Simulation summary

According to r²SCAN+rVV10, ZnSnP2(100) covered by InGaN2(100) [wurtzite (11-20)] has a work of separation (WoS) of 1.38 J m⁻², a shortest interatomic distance across the interface of 1.74 angstrom and an interfacial dipole energy of -1.17 eV.
According to r²SCAN+rVV10, HfSiO4(110) covered by PdAs2(100) (remark: this method failed a lab check: work of separation) has a work of separation (WoS) of 0.383 J m⁻².
According to r²SCAN+rVV10, HfTe5(021) covered by NbRu(110) has a work of separation (WoS) of 2.29 J m⁻², a shortest interatomic distance across the interface of 2.64 angstrom and a contact potential V_c of -0.0677 eV.
According to r²SCAN+rVV10, P4/nmm CuMnAs(100) on Pnma CuSbS2(001) (remark: this method failed a lab check: work of separation) has a work of separation (WoS) of 1.32 J m⁻².
According to r²SCAN+rVV10, Im-3m Ta(110) on R-3c IrF3(11-20), fit 3 (remark: this method failed a lab check: work of separation) has a work of separation (WoS) of 5.64 J m⁻².
At the r²SCAN+rVV10 level, the Pt(001)/Li2O(111) interface (remark: this method failed a lab check: a work of adhesion's change between two substrates) shows an interfacial cleavage energy of 1.09 J m⁻², a metal–substrate work of adhesion W_a (not exceeding 2σ_metal) of 1.09 J m⁻² and an equilibrium wetting angle θ_eq of 124 deg.
According to r²SCAN+rVV10, F-43m GaN(100) on Pa-3 MgSe2(100) has a work of separation (WoS) of 2.63 J m⁻², a shortest interatomic distance across the interface of 2.08 angstrom and an interfacial dipole energy of 1.51 eV.
According to r²SCAN+rVV10, SrS(100) covered by cubic BN(110) has a work of separation (WoS) of 0.344 J m⁻², a shortest interatomic distance across the interface of 3.11 angstrom and an interfacial dipole energy of 0.258 eV.
At the r²SCAN+rVV10 level, LaPd3(100) covered by Rh(100) shows a work of separation (WoS) of 3.93 J m⁻², a shortest interatomic distance across the interface of 2.68 angstrom and a contact potential V_c of 0.476 eV.
At the r²SCAN+rVV10 level, GeS(100) covered by TiC(100) (remark: this method failed a lab check: work of separation) shows a work of separation (WoS) of 0.677 J m⁻².
According to r²SCAN+rVV10, P42/mnm TaO2(100) on Pnma GeSe(100) (remark: this method failed a lab check: work of separation) has a work of separation (WoS) of 0.392 J m⁻².
According to r²SCAN+rVV10, the Zn(0001)/β-gallia-type Al2O3(100) interface (remark: this method failed a lab check: a work of adhesion's change between two substrates) has an interfacial cleavage energy of 0.410 J m⁻², a metal–substrate work of adhesion W_a (not exceeding 2σ_metal) of 0.415 J m⁻² and an equilibrium wetting angle θ_eq of 106 deg.
According to r²SCAN+rVV10, P4/nmm ZrS(001) on Cmcm YBO3(100) (remark: this method failed a lab check: work of separation) has a work of separation (WoS) of 0.765 J m⁻².
At the r²SCAN+rVV10 level, WSe2(0001) covered by VTc(110) (remark: this method failed a lab check: work of separation) shows a work of separation (WoS) of 1.28 J m⁻².
At the r²SCAN+rVV10 level, Na2PtO2(010) covered by ScN(100) shows a work of separation (WoS) of 1.49 J m⁻², a shortest interatomic distance across the interface of 2.31 angstrom and an interfacial dipole energy of 0.531 eV.
According to r²SCAN+rVV10, tetragonal BaTiO3(110) covered by IrSi(010) (remark: this method failed a lab check: work of separation) has a work of separation (WoS) of 1.61 J m⁻².
At the r²SCAN+rVV10 level, LaOBr(001) covered by MoSe2(0001) shows a work of separation (WoS) of 0.245 J m⁻², a shortest interatomic distance across the interface of 3.69 angstrom and an interfacial dipole energy of 0.00784 eV.
At the r²SCAN+rVV10 level, Pm-3m LaPd3(110) on Fd-3m LiGa(110) shows a work of separation (WoS) of 2.77 J m⁻², a shortest interatomic distance across the interface of 2.44 angstrom and a contact potential V_c of 0.0789 eV.
At the r²SCAN+rVV10 level, Fm-3m Na2S(111) on Fm-3m Na2Se(111), fit 2 shows a work of separation (WoS) of 0.327 J m⁻², a shortest interatomic distance across the interface of 2.61 angstrom and an interfacial dipole energy of -0.0796 eV.
At the r²SCAN+rVV10 level, the Ag(001)/N-terminated Ta2N(0001) interface shows an interfacial cleavage energy of 1.35 J m⁻², a metal–substrate work of adhesion W_a (not exceeding 2σ_metal) of 1.35 J m⁻², an equilibrium wetting angle θ_eq of 87.4 deg and an interfacial separation of 1.95 angstrom.
At the r²SCAN+rVV10 level, CuPN2(100) covered by NbSe2(0001) (remark: this method failed a lab check: work of separation) shows a work of separation (WoS) of 0.625 J m⁻².
According to r²SCAN+rVV10, K2PdCl6(111) covered by GeSb2Te4(0001) has a work of separation (WoS) of 0.230 J m⁻², a shortest interatomic distance across the interface of 3.40 angstrom and an interfacial dipole energy of -0.726 eV.
At the r²SCAN+rVV10 level, Ti3Al(0001) covered by Cr2AlC(0001) shows a work of separation (WoS) of 5.47 J m⁻², a shortest interatomic distance across the interface of 2.70 angstrom and a contact potential V_c of 0.319 eV.
At the r²SCAN+rVV10 level, CaMg2As2(0001) covered by PtSi(100) (remark: this method failed a lab check: work of separation) shows a work of separation (WoS) of 1.74 J m⁻².
According to r²SCAN+rVV10, Ti2O(0001) covered by In(101), fit 4 has a work of separation (WoS) of 2.65 J m⁻², a shortest interatomic distance across the interface of 2.87 angstrom and a contact potential V_c of -0.712 eV.
At the r²SCAN+rVV10 level, the Nb(110)/MgO(001) interface (remark: this method failed a lab check: a work of adhesion's change between two substrates) shows an interfacial cleavage energy of 0.830 J m⁻², a metal–substrate work of adhesion W_a (not exceeding 2σ_metal) of 0.829 J m⁻² and an equilibrium wetting angle θ_eq of 132 deg.
At the r²SCAN+rVV10 level, Ti2C(111) covered by Pt2Ge3(100) shows a work of separation (WoS) of 4.43 J m⁻², a shortest interatomic distance across the interface of 2.54 angstrom and a contact potential V_c of 0.00236 eV.
According to r²SCAN+rVV10, ZrS2(0001) covered by GeSe(100) has a work of separation (WoS) of 0.319 J m⁻², a shortest interatomic distance across the interface of 3.20 angstrom and an interfacial dipole energy of -0.705 eV.
According to r²SCAN+rVV10, Pm-3m TiTc(111) on Fm-3m Au(111) has a work of separation (WoS) of 3.58 J m⁻², a shortest interatomic distance across the interface of 2.62 angstrom and a contact potential V_c of -1.41 eV.
According to r²SCAN+rVV10, t-HfO2(100) covered by NdNbO4(010) has a work of separation (WoS) of 1.68 J m⁻², a shortest interatomic distance across the interface of 2.16 angstrom and an interfacial dipole energy of 0.0477 eV.
According to r²SCAN+rVV10, BaO2(110) covered by InP(110), fit 2 has a work of separation (WoS) of 0.561 J m⁻², a shortest interatomic distance across the interface of 2.22 angstrom and an interfacial dipole energy of 2.57 eV.
According to r²SCAN+rVV10, Ti(10-11) covered by YB12(100), fit 4 has a work of separation (WoS) of 5.99 J m⁻², a shortest interatomic distance across the interface of 2.12 angstrom and a contact potential V_c of 1.05 eV.